Simulation summary

KSbS2O8 (space group P21/c, no. 14) by DFT (r2SCAN) → effective mass of electrons along the crystallographic c axis 2.7 m₀, effective mass of electrons along the crystallographic b axis 3.2 m₀
AlHfSc2N (space group P4/mmm, no. 123) by DFT (r2SCAN) → 2p orbital population per N atom (occupied states) 4.2, barycentre of the filled part of the N 2p band referenced to the Fermi energy -5.00 eV
Sc5MgNi4 (space group P4/mmm) by DFT (r2SCAN) → Sc 3d partial density of states at the Fermi level per eV per Sc atom 0.61, Ni 3d partial density of states at the Fermi level per eV per Ni atom 0.47
SrB2S4 (space group Cccm, no. 66) by DFT (r2SCAN) → pressure coefficient of the band gap dE_g/dP -45.5 meV/GPa, calculated V(dE_g/dV) 2.10 eV, calculated volume deformation potential of the minimum direct band gap 2.04 eV, bulk modulus 46.0 GPa
AlCoFe2C (space group P4/mmm, no. 123) by DFT (r2SCAN) → net spin moment 0.00 μB/atom
Au4Pd3Mn2 (space group C2/m, no. 12) by DFT (r2SCAN) → plasma energy ħω_p 4.35 eV, Fermi-surface rms average of v_F 6.35 ×10⁵ m/s, ρλ 17.4 ×10⁻¹⁶ Ω m², smallest intraband plasma frequency 3.93 eV, highest plasma frequency ω_p in any direction 4.64 eV, ρ_0λ along the best axis 15.5 ×10⁻¹⁶ Ω m²
GaNi5S (space group P4/mmm, no. 123) by DFT (r2SCAN) → 450 nm reflectance 56 %, 550 nm reflectance 63 %, 633 nm reflectance 63 %, 650 nm reflectance 63 %
Pt4Er3 (space group R-3, no. 148) by DFT (r2SCAN) → 450 nm reflectance 49 %, 550 nm reflectance 56 %, 633 nm reflectance 55 %, 650 nm reflectance 56 %
Co2Mn3S8 (space group C2/m) by DFT (r2SCAN) → shear modulus G 34.1 GPa, elastic modulus 85.0 GPa, Poisson's coefficient ν 0.25, mass density 3.90 g/cm^3, bulk modulus 49.3 GPa, A_U 2.0
AlNSBr3 (space group P21/c, no. 14) by r2SCAN+rVV10 → E_hull 146 meV/atom, E_coh 3.37 eV atom⁻¹, mass density 3.22 g/cm^3
MgMnNi4 (space group F-43m) by DFT (r2SCAN) → DOS(E_F) 0.74 per eV per atom
GaMgIO6 (space group P-31c, no. 163) by DFT (r2SCAN) → E_hull 0.0 meV/atom, E_coh 3.97 eV atom⁻¹, mass density 5.35 g/cm^3, E_form (SOC) -1.417 eV atom⁻¹